First-principles data

With DD-PBE0 on HSE06 geometries, we obtain for an aluminum atom occupying a lanthanum lattice site in hexagonal La2O3 (charge -1, spin 1/2, about Cs symmetry, nucleus: La with 7 O at 2.37 to 2.83 Å, 3.9 Å from the atom with the most spin) (remark: hardly checked against measurements for such a metal; the cell is far too small for this state; the orbital term is left out, and may be large; the isotropic part lacks core polarization) a ¹³⁹La Fermi contact hyperfine coupling of -10.3 MHz and a ¹³⁹La dipolar hyperfine term A_dip (A∥ = A_iso + 2A_dip) of 3.46 MHz.